Calculated properties

crystal; symmetry; method; result
orthorhombic YAg6Sn6; Immm, no. 71; r²SCAN; "imaginary part of the interband dielectric function at 3 eV 13; imaginary part of the interband dielectric function at 5 eV 4.1"
tetragonal V2WRu; P4/mmm, no. 123; r²SCAN; bulk modulus B 268 GPa